| Formula | Symmetry | Case | Theory | Remark | Initial-state Bi 4f binding-energy shift with respect to the Bi_Hf defect with charge +1 [eV] |
|---|---|---|---|---|---|
| monoclinic hafnium dioxide | #14 | point defect Bi_Hf, charge -1, atom: Bi with 7 O at 2.17 to 2.49 Å, part of the defect | r2SCAN ΔSCF | such values missed their lab check, which had only other elements; the frozen core may make Bi's shifts too large | -1.80 |